| compound | space group | theory | result |
|---|---|---|---|
| CuPdMgLa | R3m | r²SCAN | plasma energy ħω_p 4.60 eV; rms electron group velocity at EF 5.52 ×10⁵ m/s; ρ0λ product 14.2 ×10⁻¹⁶ Ω m²; plasma frequency along the direction where it is lowest 3.15 eV; maximum Drude plasma frequency 5.17 eV; ρ0λ along the best axis 11.5 ×10⁻¹⁶ Ω m² |
| Bi₄In₂LaBa₂ | C2/m | r2SCAN+rVV10 | absorptive part ε2 of the interband dielectric function averaged from 800 to 2500 nm 12 |
| W₄TiZr | F4̄3m | r²SCAN | average Bader charge of Zr 1.55 e; average Bader charge of Ti 1.41 e; average Bader charge of W -0.74 e |
| Al₉Fe₂Si₄O₂₄ | C2/m | r2SCAN+U | elastic stiffness constant C44 83.5 GPa; elastic stiffness constant C55 164 GPa; elastic stiffness constant C66 130 GPa; elastic stiffness constant C15 -10.8 GPa; elastic stiffness constant C25 2.5 GPa; elastic stiffness constant C35 -11.1 GPa |
| CdHg₄As₂I₄ | P2₁ | r2SCAN+rVV10 | atomic volume 34.2 A^3/atom |
| Co3W(PO4)6 | P1 | r2SCAN+U | average Bader charge of Co 1.94 e; average Bader charge of W 3.35 e; average Bader charge of P 3.90 e; average Bader charge of O -1.36 e |
| Al₅Fe₂La | Immm | r²SCAN | mean Bader basin volume V_Bader of La 22.8 Å³; mean Bader basin volume V_Bader of Fe 27.8 Å³; mean Bader basin volume V_Bader of Al 12.5 Å³ |
| VAg₆F₁₂ | R3̄ | r²SCAN | elastic shear modulus 4.7 GPa; tensile modulus 13.5 GPa; Poisson ratio (ν) 0.45; ρ 5.41 g cm⁻³; B 45.9 GPa; AU 5.3 |
| Mn4SnO8 | C2/m | r2SCAN+U | electron band mass 2.30 mₑ |
| In₅Ru₂Y₄ | P2/m | r²SCAN | electric field gradient Vzz at Ru 7.04 ×10²¹ V/m²; asymmetry parameter η of the Ru EFG tensor 0.83; abs(CQ) for Ru 78.3 MHz; Ru NQR frequency ν_NQR (highest line) 21.3 MHz |
| CuNiMg₄La₂ | Amm2 | r²SCAN | plasma energy ħω_p 2.93 eV; rms electron group velocity at EF 3.99 ×10⁵ m/s; ρ0λ product 24.4 ×10⁻¹⁶ Ω m²; plasma frequency along the direction where it is lowest 2.27 eV; maximum Drude plasma frequency 3.67 eV; ρ0λ along the best axis 16.4 ×10⁻¹⁶ Ω m² |
| CrAgRbO₄ | P31c | r²SCAN | O 2p orbital occupancy per atom 4.8; occupied O 2p band centre relative to the VBM -2.82 eV |
| RbSc2InS4 | P-6m2 | r2SCAN shifted to the HSE06 gap | static refractive index n(0) 2.60; high-frequency dielectric constant ε∞ 6.75; refractive index at a wavelength of 589 nm 2.85; birefringence in the long-wavelength limit 0.002; Δn at 589 nm 0.016; photon energy at which the direct absorption coefficient reaches 1 μm⁻¹ 2.92 eV |
| SnIr₅Y₂Si₂ | P4/mbm | r²SCAN | CIELAB lightness 76; CIELAB a* 4; CIE b* 10; C*ab 11 |
| hexagonal NbSi₂ | - | r²SCAN | DOS at the Fermi level 0.34 per eV per atom |
| GaCu₂Se₂S | Cc | r²SCAN | Cu 3d orbital occupancy per atom 9.6; occupied Cu 3d band centre relative to EF -2.19 eV; Ga 4s orbital occupancy per atom 1.0; occupied Ga 4s band centre relative to EF -7.74 eV; Ga 4p orbital occupancy per atom 1.7; Se 4p orbital occupancy per atom 4.6 |